DFT results

LDA run on InAl2GaAs3Sb in P1, P1 order with 58% unlike pairs (remark: doubtful: it includes the strain energy of another functional's geometry) finished: E_form = -0.3 eV/atom
r2SCAN run on CoGeMnNi in F4̄3m, cubic (remark: doubtful: it includes the strain energy of another functional's geometry) finished: E_form = -0.3 eV/atom